{"formula": "monoclinic Cs₂CaZn₂S₄", "sg": "C2/m", "xc": "DFT-LDA", "hole effective mass m_h* harmonically averaged over directions [m₀]": 0.736}
{"formula": "tetragonal CoPtPdNi₅", "sg": "P4/mmm", "case": "-0.5% uniaxial strain along [110]", "xc": "GGA-PBEsol", "volume per atom [Å^3/atom]": 11.6}
{"formula": "Mo3CAs", "sg": "Cmcm", "xc": "PET-OMAD-S (machine-learned potential)", "bulk modulus B_0 [GPa]": 216}
{"formula": "orthorhombic SrNiAl₂", "sg": "Cmcm", "xc": "MACE-MPA-0 (machine-learned potential)", "frequency of the lowest Γ-point optical mode (negative values denote imaginary frequencies) [cm⁻¹]": 79.47}
{"formula": "rhombohedral ZnPb₃S₄", "sg": "R3̄m", "xc": "PET-OMAD-S (machine-learned potential)", "remark": "without LO-TO splitting", "highest-frequency Γ mode without LO–TO splitting [cm⁻¹]": 257}
{"formula": "tetragonal NaAlGeSe₄", "sg": "I4̄", "xc": "PET-OMAD-S (machine-learned potential)", "remark": "without LO-TO splitting", "highest-frequency Γ mode without LO–TO splitting [cm⁻¹]": 371}
{"formula": "ZrAg3", "sg": "Pm-3m", "case": "on the lattice of VAg3", "xc": "r²SCAN", "average DOS within approximately ±0.2 eV of the Fermi level [states/eV per atom]": 1.295, "avg. Fermi velocity v_F [10⁵ m/s]": 2.771}
{"formula": "tetragonal LiAgMoO₄", "sg": "I4̄", "xc": "GGA-PBEsol", "formation energy from the elements [eV atom⁻¹]": -1.68}
{"formula": "orthorhombic Sb₂GaP₃", "sg": "Immm", "xc": "r²SCAN", "volume per atom [Å^3/atom]": 20.2}
{"formula": "Co3AuSn6", "sg": "R-3m", "xc": "PET-OMat-S (machine-learned potential)", "formation energy from the elements [eV atom⁻¹]": -0.09}
{"formula": "rhombohedral ScIn₂Al₂As₅", "sg": "R3m", "xc": "HSE", "calculated band-gap energy [eV]": 1.13}
{"formula": "triclinic C₈H₁₀N₂O₆", "sg": "P1", "case": "+2.4% uniaxial strain along [100]", "xc": "SOGGA", "electron effective mass [m₀]": 5.19}
{"formula": "monoclinic Ta₂Pt₂SiGe", "sg": "Pm", "xc": "AM05", "calculated band-gap energy [eV]": 0.00}
{"formula": "monoclinic C₄O₆", "sg": "P2₁/c", "xc": "PBEsol+D3(BJ)", "calculated E_g^dir [eV]": 3.462}
{"formula": "SrZrO3", "sg": "Cmcm", "case": "at 5 GPa", "xc": "revM11", "calculated E_g^dir [eV]": 10.96}
{"formula": "Zr3Sb4", "sg": "I4/mmm", "xc": "WC", "average DOS within approximately ±0.2 eV of the Fermi level [states/eV per atom]": 0.516}